DFT results

Crystal & Space group & Case & expt. & Method & Remark & Result \\
\hline
KAg3Cl4 & Pm-3m & - & - & PET-OMAD-S (machine-learned potential) & - & formation enthalpy -0.74 eV atom⁻¹ \\
tetragonal O3 Pb1 Ti1 & #99 & under biaxial strain of +2.25% in the (001) plane & unstrained O3 Pb1 Ti1 (tetragonal, P4mm): highest zone-centre phonon 794 cm⁻¹ (single crystal, A1(LO3) mode, Raman) & PBEsol & without LO-TO splitting & highest-frequency Γ mode without LO–TO splitting 598 1/cm \\